Crystal, Space group, System, Theory, Remark, Result, measured
MgIrGe, "P4/nmm, No. 129", "point defect Mn_{Ir}, site fraction 1/8", r2SCAN, -, a 4.064 angstrom; unit cell dimension c 6.206 angstrom; average bond length at the dopant site (12 nearest neighbors) 2.741 angstrom; change in cell volume per atom -0.301 %, -
CdHg2ZnTe4, P-4m2, "Sb substituting for Cd, 1 in 4", r2SCAN, -, a 4.565 angstrom; unit cell dimension c 13.18 angstrom; average bond length at the dopant site (4 nearest neighbors) 2.996 angstrom; change in cell volume per atom 2.217 %, -
AgCu8Se6, "R-3, No. 148", -, r2SCAN, -, a 6.806 angstrom; unit cell dimension c 20.82 angstrom, -
Cu4CrSe4, "I-42m, No. 121", "point defect W_{Cr}, site fraction 1/4", PBEsol, -, a 5.497 angstrom; unit cell dimension c 11.22 angstrom; average bond length at the dopant site (4 nearest neighbors) 2.423 angstrom; change in cell volume per atom 1.097 %, -
Au2In, "Cmc21, No. 36", "point defect Ge_{In}, site fraction 1/12", r2SCAN, -, a 3.877 angstrom; cell parameter along the b axis 9.672 angstrom; unit cell dimension c 6.365 angstrom; average bond length at the dopant site (8 nearest neighbors) 2.850 angstrom; change in cell volume per atom 1.360 %, -
Cr2InS4, I41/amd, "Cu substituting for Cr, 1 in 8", r2SCAN, -, a 7.329 angstrom; unit cell dimension c 10.28 angstrom; average bond length at the dopant site (6 nearest neighbors) 2.469 angstrom; change in cell volume per atom -1.410 %, -
Ca2SnO4, "Pbam, No. 55", "point defect As_{O} (4-fold site), site fraction 1/16", HSE06, -, a 5.848 angstrom; cell parameter along the b axis 10.09 angstrom; unit cell dimension c 3.288 angstrom; average bond length at the dopant site (4 nearest neighbors) 2.659 angstrom; change in cell volume per atom 6.518 %, -
Al5NAs3Sb, "P1, No. 1", -, PBEsol, -, a 3.877 angstrom; cell parameter along the b axis 5.401 angstrom; unit cell dimension c 10.40 angstrom, -
La6As2SeS3, "C2/m, No. 12", -, r2SCAN, -, a 18.56 angstrom; cell parameter along the b axis 4.268 angstrom; unit cell dimension c 8.525 angstrom, -
Ca3N2, "C2/m, No. 12", -, r2SCAN, -, a 14.87 angstrom; cell parameter along the b axis 3.777 angstrom; unit cell dimension c 9.299 angstrom; mass per unit volume 2.876 g cm⁻³; average nearest-neighbor distance ⟨d_NN⟩ 2.380 angstrom; lattice parameter β (conventional cell) 100.5 °, Ca3N2 (Ia-3): density = 2.63 g/cm³ (288 to 298 K)
Au5In9Sn, "Cm, No. 8", "point defect Pd_{Au} (site 1 of 5), site fraction 1/15", PBEsol, -, a 8.040 angstrom; cell parameter along the b axis 4.636 angstrom; unit cell dimension c 18.96 angstrom; average bond length at the dopant site (8 nearest neighbors) 2.767 angstrom; change in cell volume per atom -0.536 %, -
CsScMo2O8, "P-3m1, No. 164", "substitutional vanadium impurity at the Mo site, site fraction 1/6", r2SCAN, -, a 5.820 angstrom; unit cell dimension c 8.087 angstrom; average bond length at the dopant site (4 nearest neighbors) 1.705 angstrom; change in cell volume per atom -0.495 %, -
A15 Cr3Ge, -, "point defect As_{Ge}, site fraction 1/8", r2SCAN, -, a 4.545 angstrom; average bond length at the dopant site (12 nearest neighbors) 2.539 angstrom; change in cell volume per atom -0.070 %, -
CaIrRu, "Imma, No. 74", -, r2SCAN, -, a 5.429 angstrom; cell parameter along the b axis 5.080 angstrom; unit cell dimension c 7.687 angstrom; mass per unit volume 10.45 g cm⁻³; average nearest-neighbor distance ⟨d_NN⟩ 2.751 angstrom; Ru–neighbour distance averaged over the 12 closest atoms 2.889 angstrom, -
Ag2GeSbS4, "Pmn21, No. 31", -, r2SCAN, -, a 9.750 angstrom; cell parameter along the b axis 6.199 angstrom; unit cell dimension c 5.974 angstrom, -
BaRhAg2In4, "R-3m, No. 166", -, r2SCAN, -, a 4.640 angstrom; unit cell dimension c 31.37 angstrom; mass per unit volume 7.796 g cm⁻³; average nearest-neighbor distance ⟨d_NN⟩ 2.908 angstrom; minimum distance between any two atoms 2.800 angstrom, -
BaB6, "Pm-3m, No. 221", "point defect La_{Ba}, site fraction 1/4", r2SCAN, -, a 4.234 angstrom; average bond length at the dopant site (24 nearest neighbors) 3.111 angstrom; change in cell volume per atom -2.377 %, -
SrHg3, "P63/mmc, No. 194", -, r2SCAN, -, a 7.014 angstrom; unit cell dimension c 5.147 angstrom, "a = 6.906, c = 5.106 Å (Ni3Sn type)"
La3Mn2N5, Immm, -, PBEsol, not the ground state, a 3.607 angstrom; cell parameter along the b axis 3.746 angstrom; unit cell dimension c 20.40 angstrom; mass per unit volume 7.188 g cm⁻³; average nearest-neighbor distance ⟨d_NN⟩ 2.100 angstrom; minimum distance between any two atoms 1.873 angstrom, -
TeO3, R-3c, "B substituting for Te, 1 in 8", r2SCAN, -, a 4.968 angstrom; unit cell dimension c 13.02 angstrom; average bond length at the dopant site (6 nearest neighbors) 1.837 angstrom; change in cell volume per atom 0.049 %, -
NdO2, C2/m, -, PBEsol, -, a 6.603 angstrom; cell parameter along the b axis 3.983 angstrom; unit cell dimension c 6.388 angstrom; mass per unit volume 7.035 g cm⁻³; average nearest-neighbor distance ⟨d_NN⟩ 2.042 angstrom; Nd–neighbour distance averaged over the 7 closest atoms 2.410 angstrom, -
CsCuCdSe2, Cmme, "Bi substituting for Se, 1 in 12", r2SCAN, -, a 6.556 angstrom; cell parameter along the b axis 14.92 angstrom; unit cell dimension c 6.172 angstrom; average nearest-neighbor distance at the doped site 2.529 angstrom; change in cell volume per atom 0.462 %, -
FeCoAl2, "Pmma, No. 51", "point defect Ge_{Al} (next to 2 Co and 6 Fe), site fraction 1/16", r2SCAN, "doubtful: the cells may be in different spin or electronic states, so their differences needn't come from the stated change", a 4.025 angstrom; cell parameter along the b axis 2.826 angstrom; unit cell dimension c 8.064 angstrom; average bond length at the dopant site (8 nearest neighbors) 2.422 angstrom; change in cell volume per atom 0.321 %, -
Ta3Pd, "Cmmm, No. 65", -, r2SCAN, -, a 3.470 angstrom; cell parameter along the b axis 4.444 angstrom; unit cell dimension c 8.866 angstrom; mass per unit volume 15.77 g cm⁻³; average nearest-neighbor distance ⟨d_NN⟩ 2.767 angstrom; minimum distance between any two atoms 2.749 angstrom, -
TiO2-II, Pbcn, "Fe substituting for Ti, 1 in 8", r2SCAN, -, a 4.537 angstrom; cell parameter along the b axis 5.515 angstrom; unit cell dimension c 4.870 angstrom; average bond length at the dopant site (6 nearest neighbors) 1.938 angstrom; change in cell volume per atom -0.644 %, -
Sc4As3Se, "Cmmm, No. 65", -, r2SCAN, -, a 7.740 angstrom; cell parameter along the b axis 10.94 angstrom; unit cell dimension c 3.867 angstrom, -
B1 InSe, -, "point defect Na_{In}, site fraction 1/16", r2SCAN, -, a 5.844 angstrom; average bond length at the dopant site (6 nearest neighbors) 2.944 angstrom; change in cell volume per atom -1.041 %, -
Nb3Cr, "Fm-3m, No. 225", -, r2SCAN, -, a 6.393 angstrom, -
SnSi2As4, P-42m, "Bi substituting for Sn, 1 in 4", r2SCAN, -, a 5.403 angstrom; unit cell dimension c 5.793 angstrom; average bond length at the dopant site (4 nearest neighbors) 2.777 angstrom; change in cell volume per atom 1.252 %, -
AuIn2, P31m, "Pd substituting for Au (site 1 of 2), 1 in 9", PBEsol, -, a 7.611 angstrom; unit cell dimension c 3.889 angstrom; average bond length at the dopant site (9 nearest neighbors) 2.836 angstrom; change in cell volume per atom -1.094 %, -
pyrite-type PtP2, "Pa-3, No. 205", "point defect As_{P}, site fraction 1/32", r2SCAN, -, a 5.732 angstrom; average bond length at the dopant site (4 nearest neighbors) 2.410 angstrom; change in cell volume per atom 0.478 %, -
VO, "R-3m, No. 166", -, r2SCAN, -, a 2.645 angstrom; unit cell dimension c 8.624 angstrom; mass per unit volume 6.383 g cm⁻³; average nearest-neighbor distance ⟨d_NN⟩ 2.097 angstrom; minimum distance between any two atoms 2.097 angstrom, "VO (rock-salt, Fm-3m): density = 5.758 g/cm³ (287 K)"